formula & symmetry & method & remark & semi-local surface gap normalised to the bulk value, E$_g$,surf/E$_g$,bulk [%] \\
\hline
14H-silicon carbide & P3m1 & derived from a search for surface states (r²SCAN) & may differ on a face or cut of like energy & 46 \\
cubic lead magnesium tungstate & - & derived from a search for surface states (r²SCAN) & may differ on a face or cut of like energy; the crystal distorts in a learned potential & 100 \\
barium gallium oxide (Ba$_4$Ga$_6$O$_{13}$) & Iba2 & derived from a search for surface states (r²SCAN) & the crystal distorts in a learned potential & 95 \\
Lu2Te4O11 & C2/c & derived from a search for surface states (r²SCAN) & - & 83 \\